First-principles data

DFT-PBEsol predicts that the (2 -1 2)//(1 3 -4) asymmetric boundary (103°) in MnP-structured RhSi (remark: not checked against measurements) has a grain boundary energy (γgb) of 1.17 J/m^2.
hybrid DFT (HSE06) gives the Σ11 (113)[1-10] symmetric tilt grain boundary in diamond-cubic Si (remark: not checked against measurements) a GBE (grain boundary energy) of 0.425 J/m^2.